Computed values

Ag2ClBr (space group I-42d), I substituting for Cl, 1 in 8 by DFT-HSE06 => calculated largest spacing between adjacent energy levels near the Fermi level 2.525 eV, calculated HOMO-LUMO gap 2.525 eV
cesium silver bismuth bromide (space group I4/mmm), I-for-Br substitution, sublattice concentration 1/18 by LAK => calculated largest spacing between adjacent energy levels near the Fermi level 1.762 eV, calculated HOMO-LUMO gap 1.762 eV; vs experiment: undoped Cs2AgBiBr6 (double perovskite, Fm-3m): band gap 2.19 eV